First-principles data

[DFT (r2SCAN)] ErIr3B2 [P6/mmm], (20-21) facet: work function = 4.40 eV
[HSE06 + SOC] Cd0.25Mg0.75S0.8125Se0.1875/In0.375Al0.625P on GaAs0.8125P0.1875(110) (remark: this method failed a lab check: barrier for electrons): electron barrier from the first layer into the second = -0.0114 eV